DFT results

Calculations on a sheet of Sb2SeTe2 with DFT-HSE06 yield a theoretical minimum direct band gap of 1.160 eV.
Calculations on Al2AsSb in P3m1 with DFT-PBE yield a theoretical minimum direct band gap of 0.329 eV.
Calculations on Pb4C3Ge in P-4m2 (-3% biaxial strain in the (001) plane) with PET-OMAD-S (machine-learned potential) yield an atomic volume of 21 Å³/atom.
With WC, we obtain for L12 Pd3Sn in Pm-3m (in the Pd3Ga lattice) (remark: doubtful) a DOS within ~0.2 eV of EF of 0.212 states/eV per atom.
With DFT-r2SCAN, we obtain for NbOsO4 in Cmmm (under uniaxial strain of +2% in the [100] direction, other dimensions fixed) an average nearest-neighbor distance ⟨dNN⟩ of 2.022 Å and a distance from oxygen to the closest atom in its first coordination shell of 2.011 Å.
With DFT-PBE, we obtain for a two-dimensional crystal of Al2BN3 (in-plane εxx = εyy = -2%) an electron affinity χ of 2.0 eV.
Calculations on CuAlTe2 in P3m1 (+1% biaxial strain in the (0001) plane, other dimensions held) with DFT-PBEsol yield a strain energy per atom of 1.973 meV per atom and an avg. in-plane stress (+ = tension) of 1.203 GPa.
With DFT-r2SCAN, we obtain for Zr4VCr2N7 in C2/m a theoretical E_gap of 0.0 eV.